Formula  System  Functional  Remark  Result
pristine monoclinic HfO$_2$(001)  O atom (in CH3O; bonded to C, and to Hf of the surface; accepting an H bond from O) of reacted MeOH (split into CH3O (on Hf) and H (on O)), surface concentration Γ = 0.95 nm⁻²  r2SCAN ΔSCF on r2SCAN+rVV10 geometries  its lab check passed, but had no case like this; the surface is metastable, as it has a lower form; other products may be lower  O 1s XPS binding energy referred to the vacuum level of the surface before adsorption and calibrated to a single measured peak 536.98 eV; O 1s core-level shift with respect to the substrate line 0.93 eV; O 1s initial-state shift vs. the substrate line 0.15 eV; final-state contribution to the O 1s core-level shift relative to the substrate peak 0.78 eV
α-cristobalite SiO$_2$(101) surface with 4.9 single silanol groups per nm²  O atom (in C6H21HfN3O4Ta; bonded to Ta and Hf) of the adsorbed product of the step Ta-O-H* + Hf(NMe2)4 → Ta-O-Hf(NMe2)3* + HNMe2 (earlier: TaCl5 binds at O-H and loses Cl as HCl, then H2O replaces the grafted group's Cl with OH, releasing HCl (four times)), surface concentration Γ = 0.61 nm⁻²  HSE06 ΔSCF on r2SCAN+rVV10 geometries  its lab check passed, but had no case like this; the product may have lower forms  O 1s XPS binding energy referred to the vacuum level of the surface before adsorption and calibrated to a single measured peak 536.35 eV; O 1s core-level shift with respect to the substrate line -1.60 eV
a-Al$_2$O$_3$ with OH coverage of 7.2 nm⁻²  surface O atom (bonded to H and 2 Al; donating an H bond to O; 2.5 Å below the adsorbate-free surface's top heavy atom) beside intact adsorbed InCl3, surface concentration Γ = 0.90 nm⁻²  HSE06 ΔSCF on r2SCAN+rVV10 geometries  its lab check passed, but had no case like this; one small patch, and a learned potential made the glass; the surface is metastable, as it has a lower form; a bond of the surface opens  O 1s XPS binding energy referred to the vacuum level of the surface before adsorption and calibrated to a single measured peak 537.89 eV; O 1s core-level shift with respect to the substrate line 1.90 eV